Simulation summary

r2SCAN ΔSCF run on amorphous InGaZnO4 cooled from the melt at 3 K/ps, defect-free, melt-quenched sample 3 (remark: such values missed their lab check; a learned potential made the glass) finished: shift in mean XPS binding energy difference (O 1s − In 3d), referenced to crystalline In2O3 = 0.18 eV, shift in the mean binding-energy separation (O 1s minus Ga 2p) with respect to crystalline β-Ga2O3 = -0.24 eV, shift in mean XPS binding energy difference (O 1s − Zn 2p), referenced to crystalline ZnO = -0.29 eV